RbLa2Ti2NbO10 (P4mm) was studied in r²SCAN, where its electron effective mass equals 0.63 m₀. Within r²SCAN, SrCd3C4O12 (R32, rhombohedral) is found to have an electron effective mass of 0.68 m₀. TmTl2RbCl6 (R-3, rhombohedral) was studied in r²SCAN+rVV10, where its electron effective mass equals 0.95 m₀. C15H14N2OS (P-1, triclinic) was studied in r²SCAN+rVV10, where its electron effective mass equals 3.60 m₀. cotunnite-type BaH2 was studied in r²SCAN, where its electron effective mass equals 0.66 m₀. C6H18I2N2 (P21/c, monoclinic) was studied in r²SCAN+rVV10, where its electron effective mass equals 0.93 m₀. AlCa3P3 (P-1, triclinic) was studied in r²SCAN+rVV10, where its electron effective mass equals 0.90 m₀. Within r²SCAN, YTaO4 (P21/c) is found to have an electron effective mass of 1.70 m₀. HfNa2GeTe4 (P2/m, monoclinic) was studied in r²SCAN+rVV10, where its electron effective mass equals 0.44 m₀. CeK3P2 (Ibam, orthorhombic) was studied in r²SCAN+rVV10, where its electron effective mass equals 0.79 m₀. Within r²SCAN+rVV10, Sc2CeRb3S6 (C2/m, monoclinic) is found to have an electron effective mass of 0.82 m₀. Within r²SCAN, Ti2Al5NaO12 (Pbam, orthorhombic) is found to have an electron effective mass of 7.60 m₀. Within r²SCAN+U, IrMnAc2O8 (P-1, triclinic) is found to have an electron effective mass of 3.00 m₀. CoCs3Cl7 (P21/c, monoclinic) was studied in r²SCAN+U+rVV10, where its electron effective mass equals 3.60 m₀. Li5Ca9B7O21F2 (P1, triclinic) was studied in r²SCAN, where its electron effective mass equals 0.60 m₀. MnBi4Se7 (C2/m, monoclinic) was studied in r²SCAN+rVV10, where its electron effective mass equals 0.19 m₀. Zn2GdLaAs2O2 (P4mm, tetragonal) was studied in r²SCAN, where its electron effective mass equals 0.27 m₀. Within r²SCAN+U+rVV10, FeCoBr6 (C2/m, monoclinic) is found to have an electron effective mass of 2.50 m₀. Within r²SCAN, CaGa2(SeO3)4 (P-1) is found to have an electron effective mass of 2.60 m₀. Within r²SCAN+U, CrBF5 (C2/c, monoclinic) is found to have an electron effective mass of 5.60 m₀. Within r²SCAN+U, Mn2BaRb3F9 (P-3m1, trigonal) is found to have an electron effective mass of 0.57 m₀. Within r²SCAN+U, ZnTiVP3O12 (Cc, monoclinic) is found to have an electron effective mass of 34.00 m₀. HgC4N2H4Cl2 (Imma, orthorhombic) was studied in r²SCAN+rVV10, where its electron effective mass equals 3.00 m₀. Within r²SCAN+U, FeGeF6 (P-1, triclinic) is found to have an electron effective mass of 0.61 m₀.